Formula; Symmetry; Case; Method; Remark; Substitution energy [eV]
L12 TaRh₃; -; Pb-for-Ta substitution, substituted fraction x = 1/8; rMS-RPBEl; doubtful: it includes the strain energy of another functional's geometry; 2.70
In1 Pd1; Pm3̄m; Nb-for-In substitution, substituted fraction x = 1/16; PET-MAD-S 1.6 (machine-learned potential); -; 1.04
1T-NbS₂; -; Ge-for-Nb substitution, substituted fraction x = 1/9; BEEF-vdW; -; 2.58
chalcopyrite CuGaS₂; I4̄2d; Ta-for-Ga substitution, substituted fraction x = 1/8; SOGGA; -; 1.74
Ba2NbIrO6; Fm-3m; Y substituting for Ba, 1 in 6; SevenNet-l3i5 (machine-learned potential); -; -0.06
KGeTe3; P-1; Rb substituting for K, 1 in 6; TM; doubtful: it includes the strain energy of another functional's geometry; -0.08
Bi2 O2 Se1; I4/mmm; In-for-Bi substitution, substituted fraction x = 1/10; LDA; doubtful: it includes the strain energy of another functional's geometry; -0.01
C4 Nb1 Ta1 Ti2; Pmmm; P-for-C substitution (next to 2 Ta and 4 Ti), substituted fraction x = 1/16; PBEsol; -; 1.10
Ag1 Pd1 Sn4; P4/mmm; Ge-for-Sn substitution, substituted fraction x = 1/16; PBEsol; -; 0.39
Ba1 Ge2 Sn2; I4/mmm; Ca-for-Ba substitution, substituted fraction x = 1/5; MACE-MPA-0 (machine-learned potential); doubtful: it relaxed to a cell whose proportions differ from the given one's by over 8%; 0.61
Hf1 Nb2 Si2 Zr1; I4mm; Al-for-Si substitution (next to 4 Hf, 4 Nb and 1 Zr), substituted fraction x = 1/10; MACE-MPA-0 (machine-learned potential); -; 1.18
Ge1 La2 Ni1 O6; C2/m; Si-for-Ge substitution, substituted fraction x = 1/4; PBEsol; not the ground state; -3.04
Co1 Fe1 Ni4 S8; I4̄m2; Bi-for-S substitution (next to 1 Co and 3 Ni), substituted fraction x = 1/16; r2SCAN; -; 1.47
Sr2IrAuC; P4/mmm; K substituting for Sr, 1 in 12; MACE-MPA-0 (machine-learned potential); -; 1.33
Ba1 O6 Sc2 Zr1; Pmn2₁; Pb-for-Ba substitution, substituted fraction x = 1/4; MACE-MPA-0 (machine-learned potential); -; 3.55
O9 Pb3 Sn2 Ti1; P3m1; In-for-Pb substitution (site 3 of 3), substituted fraction x = 1/6; PBEsol; -; 1.14